Calculated properties

According to r²SCAN+rVV10, t-Hf0.5Zr0.5O2:Sr (P42/nmc) with 6.25% Sr on the cation sublattice and 3.12% charge-compensating V_O on the O sublattice (0% biaxial strain relative to the polar phase's (111) plane, lowest-energy orientation for this phase, one Hf15Zr15Sr2O62 SQS cell) (remark: the tetragonal cell is distorted, and is tetragonal only on average) has an average Z*_Born(Sr) of 2.58 e, an average Z*_Born(Hf) of 5.25 e, an average Z*_Born(Zr) of 5.32 e and an average Z*_Born(O) of -2.64 e.
According to r²SCAN+rVV10, t-HfO2:Sr (P42/nmc) with 6.25% Sr on the cation sublattice and 3.12% charge-compensating V_O on the O sublattice (+2% biaxial strain relative to the polar phase's (111) plane, lowest-energy orientation for this phase, one Hf30Sr2O62 SQS cell) (remark: the tetragonal cell is distorted, and is tetragonal only on average) has an average Z*_Born(Sr) of 2.58 e, an average Z*_Born(Hf) of 5.17 e and an average Z*_Born(O) of -2.58 e.
At the r²SCAN+rVV10 level, the monoclinic P21/c polymorph of ZrO2 doped with strontium (6.25% of metal sites, each cation plane normal to the polar phase's b axis filled before the adjacent one is started) and compensated by oxygen vacancies (3.12% of oxygen sites) (Zr30Sr2O62 supercell, zero stress) shows an average Z*_Born(Sr) of 2.65 e, an average Z*_Born(Zr) of 5.24 e and an average Z*_Born(O) of -2.62 e.
According to r²SCAN+rVV10, t-HfO2:Sr (P42/nmc) with 3.12% Sr on the cation sublattice and 1.56% charge-compensating V_O on the O sublattice (-3% biaxial strain relative to the polar phase's (001) plane, lowest-energy orientation for this phase, one Hf31SrO63 SQS cell) (remark: the tetragonal cell is distorted, and is tetragonal only on average) has an average Z*_Born(Sr) of 2.62 e, an average Z*_Born(Hf) of 5.20 e and an average Z*_Born(O) of -2.60 e.